Simulation summary

| crystal | space group | system | functional | remark | result |
|---|---|---|---|---|---|
| Mo(NH₂)I* decomposition to Mo(NH₂)* + I* over Mo/N-terminated β-Mo₂N(001) | - | - | r2SCAN+rVV10//rev-vdW-DF2 | this method puts whole depositions too far uphill; the program warned about an electronic state | reaction energy E_rxn, non-interacting separate adsorbates 0.12 eV |
| wz-GaN:Zn,Si with 12.5% Zn and 12.5% Si as percentages of all cation sites | - | zero external stress, single Ga₃₆Zn₆Si₆N₄₈ SQS cell, lowest-lying free (unconstrained) switching path found, 48-f.u. cell | r²SCAN | not checked against measurements | ΔEsw (switching barrier) 97.3 meV per formula unit |
| surface reaction SiH₂Cl(a) → SiHCl(a) + H(a) on the Si termination of HfSi(210) (unit cell axes b < c < a) | - | - | rev-vdW-DF2 | - | silicon-hydrogen distance in the activated complex (bond being broken) 2.02 Å; TS imaginary mode frequency with a frozen slab (absolute value) 765 cm⁻¹; net adsorbate charge at the transition state from Bader analysis -0.72 e; zero-point vibrational energy correction to the forward reaction barrier -0.07 eV |
| the gas-phase reaction InH2(OiPr) → InH(OiPr) + H | - | - | r2SCAN-D4//PBE0-D3(BJ) | not checked against measurements | bond dissociation enthalpy at 298 K 275.3 kJ mol⁻¹ |
| ordered Hf₀.₅Zr₀.₅O₂ | Pc | hydrogen interstitial, polar orthorhombic phase, Hf and Zr in alternate (001) planes, charge 0, spin 1/2, about C1 symmetry, nucleus: Zr with 7 O at 2.05 to 2.25 Å, 3.53 Å from the atom with the most spin | HSE | this charge is never the stable one | net spin within the atom's Voronoi cell 0.017 electrons; spin-up minus spin-down s occupation in the atom's PAW sphere 0.004 electrons; Nd↑ − Nd↓ in the atom's PAW sphere 0.013 electrons |
| unsupported (110) thin film of fluorite-structured CeO₂ (Fm-3m) with 8 cation layers | - | 4 H₂O adsorbed on each surface per 42 Å² cell | r2SCAN+rVV10 | not checked against measurements | avg. M–H₂O bond length (surface H₂O, bound to 1 cation) 2.58 Å; net Bader charge averaged over surface H₂O units each bonded to 1 metal ion -0.02 e |
| one In atom on unsupported monolayer 1H-MoS₂ with a 21.8° tilt boundary of pentagon-heptagon pairs, S-S bonded | - | at its adsorption site | r2SCAN+rVV10 | this method missed its lab check | distance of the atom from the monolayer mid-plane 3.76 Å |
| reaction Al(N(CH3)2)2(acac)* → Al(N(CH3)2)(acac)* + N(CH3)2* on Al-terminated RuAl(100) | - | acac: acetylacetonate | optB88-vdW//rev-vdW-DF2 | the same calculation in rev-vdW-DF2 missed its lab check; the program warned about an electronic state | Ea from the adsorbed reactant 0.31 eV; transition-state level on the energy profile, with the gas-phase reactant as zero -3.30 eV |
| bare Co(0001) | - | reaction [C4H9S]* + Ru(EtCp)2 → EtCp* + [C4H9S]Ru(EtCp) (Ru(EtCp)2 = bis(ethylcyclopentadienyl)ruthenium) at a full inhibitor layer of butanethiol (bound by BuSH → C4H9S* + ½ H2; 6.1 per nm²), 1.47 nm² cell, gas at 10 Pa | transition-state theory on rev-vdW-DF2//r2SCAN+rVV10 | not checked against measurements; a structure isn't fully relaxed; a surface atom is drawn up, over an unknown barrier; an inhibitor lifts off the surface, over an unknown barrier; from a constrained structure, not a true saddle; with estimated vibrations | log10 of the surface reaction rate constant relative to the adsorbed state, k in s⁻¹, T = 250 °C -53.8 |
| a-Si₃N₄ with 4.3 NH₂/nm² and 4.3 NH/nm² | - | etch step (*N)2Si(OH)2 + H2O(g) → (*N)Si(OH)3 + *NH (H2O breaking the Si-N back bond; once the site has reacted with 1 H2O), reacting Si: initial d(Si-O) = 1.63, 1.66 Å, d(Si-N) = 1.75, 1.79 Å, 1.75 Å bond broken, 1.16 nm² supercell | rev-vdW-DF2//r2SCAN+rVV10 | r2SCAN+rVV10 missed its lab check on barriers; its edge-sharing tetrahedra may be unusually reactive; one patch of a glass that a learned potential made; one site of one small amorphous model; the surface is metastable, as it has a lower form | activation energy from the adsorbed state 1.69 eV; barrier height relative to the separated reactants 1.15 eV; ΔE‡_rev 0.90 eV |
| dried amorphous SiO₂ with 1.4 × 10¹⁴ free OH/cm² and strained, exposed surface Si | - | reaction MoOCl4 → MoOCl2* + Cl* + Cl* (in which further bonds part too, opening one of the surface's Si-O bonds), slab cell with a surface area of 1.45 nm² | ωB97M-V//r2SCAN+rVV10 | r2SCAN+rVV10 missed its lab check on barriers; a lower path may exist; one patch of a glass that a learned potential made; the slab has a lower form | activation barrier from the adsorbed state 0.04 eV; TS energy relative to separated reactants -0.84 eV |
| OH-for-Se substitution in a suspended 2H-WSe₂ monolayer | - | - | r2SCAN+rVV10 with spin–orbit coupling | such values missed their lab check | (+1/0) CTL above the VBM 0.92 eV; (+1/0) CTL below the CBM 0.49 eV; vacuum-referenced (+1/0) charge transition level -4.17 eV; (0/−1) CTL above the VBM 1.47 eV; (0/−1) CTL below the CBM -0.06 eV; vacuum-referenced (0/-1) charge transition level -3.62 eV |
| Cu2O(100) with 5.6 bridging OH per nm² (a model of copper's native oxide) | - | reaction O-H* + Hf(NMe2)4 → O-Hf(NMe2)3* + HNMe2 (Hf(NMe2)4 = tetrakis(dimethylamido)hafnium) at a full inhibitor layer of acetylacetone (enol) (bound by Hacac + OH* → C5H7O2* + H2O; 2.8 per nm²), 1.43 nm² cell | r2SCAN+rVV10 | - | interatomic distance between the reacting hydrogen and nitrogen atoms at the transition state 1.37 Å; interatomic distance between the reacting hafnium and oxygen atoms at the transition state 2.15 Å; interatomic distance between the reacting oxygen and hydrogen atoms at the transition state 1.16 Å; interatomic distance between the reacting hafnium and nitrogen atoms at the transition state 2.31 Å |
| clean W(110) | - | 1-octanethiol adsorbed, slab cell with a surface area of 1.48 nm² | RPBE//r2SCAN+rVV10 | not checked against measurements | non-dissociative adsorption energy (negative if bound) -0.31 eV |
| Ga1 In1 O4 Zn1 | P2/m | complex of hafnium substituting for indium and a vacancy on the gallium sublattice, Ga and Zn ordered in rows, charge -1, spin 1/2, on the In site with 6 O at a mean 2.19 Å, about C1 symmetry, nucleus: Zn with 4 O at 1.95 to 2.00 Å, 1.96 Å from the atom with the most spin, the higher in isotropic coupling's size of 2 such | PBEsol on HSE06 geometries | the isotropic part lacks core polarization | isotropic hyperfine coupling constant of ⁶⁷Zn -15.9 MHz; axial component (A∥ − A_iso)/2 of the ⁶⁷Zn hyperfine tensor -2.49 MHz |
| isolated neutral Sn–Pt atom pair | - | lowest state found, a positive value means Pt is the positive end of the dipole | scalar-relativistic r2SCAN | - | electric dipole moment at an internuclear distance of 0.4 Å 1.64 D; electric dipole moment at an internuclear distance of 0.45 Å 0.40 D; electric dipole moment at an internuclear distance of 0.5 Å -1.03 D; electric dipole moment at an internuclear distance of 0.6 Å 0.84 D; electric dipole moment at an internuclear distance of 0.7 Å -2.03 D; electric dipole moment at an internuclear distance of 0.8 Å -1.93 D |
| gaseous FeOF2 | - | name: difluorooxoiron | ωB97X-D3(BJ) | - | energy of zero-point vibrations 0.186 eV |
| CH₃CHO* + O* → CH₃CO* + OH* on Mo(110) | - | - | rev-vdW-DF2 | this method missed its lab check; a lower path, on which other bonds change too, may exist | activation barrier with respect to the separately adsorbed reactants 1.52 eV |
| gas-phase reaction TeH(SMe) → Te + MeSH | - | - | transition-state theory on CCSD(T)//PBE0-D3(BJ) | not checked against measurements; the products need a change of spin | log10 k∞ (s⁻¹) at 200 °C -0.8; log10 k∞ (s⁻¹) at 300 °C 1.6; log10 k∞ (s⁻¹) at 400 °C 3.3 |
| As1 Ga1 | F4̄3m | phosphorus on an arsenic site at a coherent twin boundary (CTB) on (111), rotational twin, defect charge q = 0 | HSE06 on r2SCAN geometries (VASP) | not checked against measurements | E_seg at the site nearest the fault plane, negative for binding 0.006 eV; minimum segregation energy among sites near the fault, negative if attractive 0.000 eV |
| Si-N cleavage reaction in the SiN_x wet etch by aqueous H₃PO₄ (model cluster Si(OH)F₂-NHSiH₃) | - | explicit solvation by 3 further H2O, 1 mol dm⁻³ etchant, by an associative mechanism | ωB97M-V/SMD//B3LYP-D4 | this method missed its lab check; the change with temperature is unreliable; ωB97M-V's Si-N barriers are far below those from measured etch rates | overall free-energy barrier ΔG‡ (80 °C, largest climb from the reactants or any earlier minimum) 45.7 kJ mol⁻¹; log10 of the pseudo-first-order Eyring rate constant per bond in s⁻¹ at 80 °C and 1 mol/L etchant 6.1; overall free-energy barrier ΔG‡ (160 °C, largest climb from the reactants or any earlier minimum) 64.7 kJ mol⁻¹; log10 of the pseudo-first-order Eyring rate constant per bond in s⁻¹ at 160 °C and 1 mol/L etchant 5.2 |
| free-standing (100) film of 2 cation layers cut from body-centred tetragonal (P42/mnm) ZnO | - | indexed with a = 5.5 Å, b = 5.5 Å, c = 3.3 Å, no adsorbates | r2SCAN on r2SCAN+rVV10 geometries | not checked against measurements | surface energy σ (mean of both faces) 0.7 J/m2; relative energy (bulk P63mc wurtzite taken as zero) 462.4 meV per cation; energy of the crystal that it was cut from relative to the bulk wurtzite (P63mc) phase 65.5 meV per cation; vacuum-level difference ΔE_vac between the two sides (absolute value) 0.00 eV |
| displacement of 3 H₂O from aqueous [Ga(H₂O)₆]³⁺ by one C₄H₅NO₄²⁻ ion to form [Ga(C₄H₅NO₄)(H₂O)₃]⁺ | - | ligand, in any protonation state: iminodiacetate | DLPNO-CCSD(T)/CBS//B3LYP-D4 plus ωB97M-V/SMD solvation with no outer waters | the same calculation in ωB97M-V/SMD missed its lab check; the method's mean absolute error on like measurements is 9.5 log units | common logarithm of the equilibrium binding constant at 25 °C 38.1 |
| clean alpha-Al₂O₃ (0001) | - | ordered monolayer of the carboxylic acid C5H10O2 (R-COOH → RCOO* + H*, R = butyl, H* on a surface anion), molecular coverage 2.56 nm⁻², 1 per periodic cell | optB88-vdW on rev-vdW-DF2 geometries | not checked against measurements | grafting energy per molecule from the vapour onto the ungrafted surface (favourable when negative) -2.91 eV |
| SiI₃N(CH₃)₂/MoSi₂(110) (tetragonal phase, Mo/Si-terminated) | - | - | r2SCAN+rVV10//rev-vdW-DF2 | the same calculation in rev-vdW-DF2 missed its lab check on binding energies | harmonic ΔG_ads at 200 °C, 10 Pa -1.31 eV; harmonic ΔG_ads at 300 °C, 10 Pa -1.03 eV; harmonic ΔG_ads at 400 °C, 10 Pa -0.74 eV |
| V_O+H complex in a-InZnO with In:Zn = 5:1 | - | average over sites | HISS | a learned potential made the glass; not checked against measurements; leaves out levels buried in the valence band, so may be too shallow; some of its traps are shallow in r2SCAN, and may ionise in a larger cell | occupied Kohn–Sham defect level relative to the CBM, q = -1 -0.99 eV |
| amorphous In-Ga-Zn oxide (In:Ga:Zn = 4:2:3) | - | O atom (bonded to 3 In and 1 Ga; 3.74 Å from the defect) at an O vacancy holding one H (charge -1; as H on metal; the missing O was bonded to 2 In and 2 Zn; nearest metals Zn at 1.8 Å, Zn at 1.9 Å, In at 2.1 Å, In at 2.5 Å and Zn at 3.6 Å) | HSE06 on r2SCAN geometries | such values missed their lab check; a learned potential made the glass; it may ionize in a larger cell; metals trap two of the electrons, and in HSE06 such forms are almost never as stable as charge +1 | oxygen-17 quadrupolar coupling C_Q 1.86 MHz |
| monoclinic ZrO₂ | P2₁/c | complex of aluminum substituting for zirconium and fluorine substituting for oxygen, 0 charge state, on the oxygen site with 3 zirconium neighbors between 2.05 and 2.16 Å | r²SCAN | such values missed their lab check, which had only other elements | initial-state Zr 3d core-level binding energy shift relative to the pristine crystal for an atom 3.0 Å from the defect center -0.03 eV; initial-state Zr 3d core-level binding energy shift relative to the pristine crystal for an atom 3.2 Å from the defect center 0.26 eV |
| V_O–2H complex near the interface of a-Al₂O₃ on a-InGa₃Zn₂O₈ | - | a-InGa₃Zn₂O₈ side of interface 2, d = 0.8 Å | r²SCAN | one site in one model; one charge is only metastable; the glass itself may hold the carrier; the passivant doesn't stay bonded at the defect; an unsure charge correction; the same calculation in HSE06 missed its lab check | (+4/+2) charge transition level above the VBM of amorphous InGa₃Zn₂O₈ 2.03 eV |
| 4H-SiC | - | complex of phosphorus substituting for carbon and phosphorus substituting for silicon, ground-state configuration in each charge state | HSE | the pair may not be bound; not checked against measurements | ΔE^f (q = +2, EF = Ev, hydrostatic, ΔV/V0 = -1.5%) 204 meV; ΔE^f (q = +2, EF = Ev, hydrostatic, ΔV/V0 = +1.5%) -199 meV; formation enthalpy change of the defect in charge state +2 with -2% equibiaxial strain in the (001) plane, Fermi energy at the valence-band edge 664 meV; formation enthalpy change of the defect in charge state +2 with +2% equibiaxial strain in the (001) plane, Fermi energy at the valence-band edge -290 meV; change in defect formation energy at -1% strain under uniaxial stress along [100] for charge state +2, most favorable orientation, Fermi level at the VBM 227 meV; change in defect formation energy at +1% strain under uniaxial stress along [100] for charge state +2, most favorable orientation, Fermi level at the VBM -27 meV |
| a 5-atom Rh cluster on TiN(111), with a full layer of NH in the places of the next N | - | lowest form found, unreacted with the surface | RPBE | the same calculation in r2SCAN+rVV10 missed its lab check; rests on an intact structure that is metastable against reacting with the surface; an idealized termination | per-atom dissociation energy of the supported cluster into isolated adatoms 1.13 eV; adatom detachment energy (one atom, final state an isolated adatom) 1.52 eV; energy per atom relative to the bulk metal 2.19 eV; binding energy per atom relative to free atoms (positive = bound) 2.80 eV; splitting energy into 3-atom + 2-atom adsorbed clusters 3.49 eV |
| decomposition of chemisorbed or physisorbed CH₃N(CH₃)CHCH₂ to surface-bound CH₃N(CH₃)CCH₂ and H on Al/Ni-terminated NiAl(110) | - | - | harmonic transition-state theory on rev-vdW-DF2 | this method missed its lab check on barriers | log10 of the forward rate constant in s⁻¹ at 200 °C 4.0; log10 of the forward rate constant in s⁻¹ at 300 °C 5.7; log10 of the forward rate constant in s⁻¹ at 400 °C 6.9; log₁₀(k_−1/s⁻¹), reverse step, per site with θ = 1 for each reacting adsorbate, T = 300 °C 5.3; log10 of the reaction probability per incident gas molecule at 300 °C -5.2 |